compound  case  functional  remark  result
Si3H8(a) → SiH3SiHSiH3(a) + H(a) on Si-terminated Mo3Si(110) predosed to a coverage of 5.9 I atoms/nm²  slab cell with a surface area of 1.35 nm²  optB88-vdW//rev-vdW-DF2  the same calculation in rev-vdW-DF2 missed its lab check on clean surfaces' barriers; it may split as it lands; the layer rearranges into a higher form than its reference, and a lower one may exist  forward activation barrier from the adsorbed reactant 1.29 eV
clean rhodium (111) surface  ordered monolayer of the sulfonic acid C18H38O3S (R-SO3H → RSO3* + ½ H2, R = octadecyl), 3.22 molecules/nm², 1 per cell  rev-vdW-DF2  this kind of calculation missed its lab check  ML thickness (top atom of uncoated substrate to top atom of film, leaving out H) 16.3 Å